First-principles data

Formula & Symmetry & Case & Method & Remark & Result & expt. \\
\hline
ScY$_{2}$LaP$_{4}$ & Imma, orthorhombic & Imma order with 46% unlike pairs & SG4 & doubtful: it includes the strain energy of another functional's geometry & energy per atom referenced to the P2/m atomic arrangement -0.074 meV/atom & - \\
Ni$_{3}$P$_{2}$ & P$\bar{4}$m2, tetragonal & - & PBEsol+DMFT & - & largest lasting magnetic moment of any d shell in the paramagnetic regime 0.062 μB; largest instantaneous d-shell magnetic moment 1.020 μB; ratio of the quasiparticle effective mass to the band mass 1.217 & - \\
B19 IrW & - & - & LDA & - & mean density of states in a window of roughly ±0.2 eV centred on E$_{F}$ 0.570 states/eV per atom; average Fermi velocity 5.708 10⁵ m/s & - \\
Pd$_{2}$Co$_{5}$Pt$_{3}$ & P3m1, trigonal & - & mTASK & - & net magnetization 1.20 μB per atom & - \\
TaAs$_{2}$ & C2/m, monoclinic & +1.5% uniaxial strain along [010] & SOGGA & - & total energy per atom referenced to zero strain 2.443 meV/atom; uniaxial stress σ (positive in tension) 3.032 GPa & - \\
Cu$_{2}$GeSeS$_{2}$ & Cc, monoclinic & - & PET-OMAD-S (machine-learned potential) & - & isotropic shear modulus μ (Hill approximation) 28.55 GPa; Young's modulus E in the Hill approximation 76.12 GPa; polycrystalline Poisson's ratio ν (Hill average) 0.333; longitudinal wave velocity of the polycrystalline aggregate 4.766 km/s; transverse wave speed c$_{T}$ in a polycrystalline solid 2.385 km/s; Debye temperature from elastic constants 299.0 K & - \\
TaRbF$_{6}$ & R$\bar{3}$m, rhombohedral & - & HSE06+BSE & - & electron–hole binding energy of the lowest direct excitonic state 4.271 eV; lowest optically allowed excitonic transition energy 4.742 eV; reflectance (589 nm) 4.034 %; refractive index n (λ = 589 nm) 1.503 & - \\
GaB7N8 & Imm2 & - & vdW-DF-cx & doubtful: it includes the strain energy of another functional's geometry & formation energy -1.07 eV per atom & - \\
hexagonal WC & - & -1.5% uniaxial strain along [11-20] & r²SCAN & - & lattice parameter a 2.911 Å; cell parameter along the c axis 2.842 Å; density 15.75 g/cm³; mean distance to the closest neighbouring atom 2.191 Å; minimum first-shell coordination distance d$_{min}$ of C 2.191 Å; distance from carbon to the furthest atom in its first coordination sphere 2.203 Å & unstrained WC (P-6m2): density = 15.6 g/cm³ (ceramic, hot-pressed); unstrained WC (hexagonal, P-6m2): a = 2.907, c = 2.837 Å \\
W2SO5 & P4mm & +2.4% shear strain between [001] and [110] & TM & doubtful: it relaxed to a cell whose proportions differ from the given one's by over 8% & total energy per atom referenced to zero strain -0.147 meV/atom; shear stress σ$_{s}$ 0.106 GPa & - \\
CuV$_{11}$ & Immm, orthorhombic & - & GGA-PBEsol & - & calculated band-gap energy 0.00 eV & - \\
CoSr$_{3}$C$_{3}$P$_{2}$N & Pm, monoclinic & - & AM05 & doubtful: it includes the strain energy of another functional's geometry & formation energy -0.30 eV per atom & - \\